When an O atom (neighbours Ga at 1.79 Å (which has 4 O), In at 2.08 Å (6 O), In at 2.19 Å (6 O)) in InGaZnO<sub>4</sub> (amorphous, quench rate = 3 K/ps) (defect-free, quenched sample 7, 1 eV broadening, energy scale calibrated to ZnO's measured peak) is calculated with r2SCAN with half a core hole (remark: not checked against measurements; a learned potential made the glass), the O K-edge XAS peak cross-section (1st of 4 peaks) is 0.87 Mb, the σ<sub>abs</sub> at O K-edge peak 2 of 4 is 0.89 Mb, the photoabsorption cross-section σ at the 3rd of 4 O K-edge peaks is 0.81 Mb and the O K-edge absorption cross section at the 4th of 4 peaks is 0.78 Mb.